First-principles data

quartz (SiO2) (space group P3221, no. 154), nearest-neighbor V_O–Mg_Si pair, spin-polarized, total moment 1 μB at charge state +1 and 0 μB at charge state 0 by r2SCAN meta-GGA (remark: this method missed its lab check) -> (1+/0) donor level above the valence band 0.73 eV, (1+/0) donor level below the conduction band 5.88 eV
wurtzite ZnO, C_O, total magnetic moment 1 μB for q = +3 and 0 μB for q = +2, metastable configuration at q = +3 by HISS (remark: one charge is never the lowest (negative U); this method missed its lab check) -> (3+/2+) triple donor level above the valence band 1.53 eV, (3+/2+) triple donor level below the conduction band 1.93 eV
O at an interstitial site in amorphous In-Zn oxide (In:Zn = 2:1 at. ratio), at a site where it rests at charge 0 as a peroxide ion, with O bonded to In at 2.16 Å, In at 2.36 Å, In at 2.43 Å, In at 2.57 Å, and O bonded to In at 2.20 Å, In at 2.31 Å by r2SCAN meta-GGA (remark: a learned potential made the glass; not checked against measurements, and a related check on crystals missed; one site in one model; includes a lasting rearrangement of the glass) -> (0/2-) transition level above the valence band 0.30 eV
rutile SnO2, Cd_Sn, total magnetic moment 3 μB for q = +1 and 2 μB for q = 0, metastable configuration at q = 0 by HISS (remark: this method missed its lab check) -> (1+/0) donor level above the valence band 0.81 eV, (1+/0) donor level below the conduction band 3.24 eV